First-principles data

DFT-r2SCAN run on Co2FeSi (Fm-3m), (331) surface finished: surface energy per unit area = 2.60 J/m2
DFT-r2SCAN run on hexagonal Sc₂Fe₃Si (101̄1) (#194) finished: surface energy per unit area = 2.10 J/m2
DFT-r2SCAN run on Dion–Jacobson RbLaNb₂O₇ (0 0 1) (#123) finished: surface energy per unit area = 0.26 J/m2
DFT-r2SCAN run on monoclinic Hf₂TiN₂ (0 1 0) (#12) finished: surface energy per unit area = 1.77 J/m2
r2SCAN+U run on Ni₂GaO₂(BO₃) ludwigite (0 0 1) finished: surface energy per unit area = 1.23 J/m2
DFT-r2SCAN run on La2ZnO4 (Cmce), (100) surface (remark: may be polar) finished: surface energy per unit area = 1.98 J/m2
DFT-r2SCAN run on SrCu2O2 (I41/amd), (100) surface finished: surface energy per unit area = 0.74 J/m2
r2SCAN+rVV10 run on BaSnS3 (P21/c), (11-2) surface finished: surface energy per unit area = 0.41 J/m2
DFT-r2SCAN run on monoclinic EuOsSi₂ (0 0 1) (#11) finished: surface energy per unit area = 1.31 J/m2
DFT-r2SCAN run on tetragonal CaZr₂Ir₂ (1 0 5) (#139) finished: surface energy per unit area = 1.49 J/m2
DFT-r2SCAN run on hexagonal TiCrC₂ (101̄0) (#194) finished: surface energy per unit area = 2.08 J/m2
DFT-r2SCAN run on B2 MnNi (Pm-3m), (110) surface finished: surface energy per unit area = 2.03 J/m2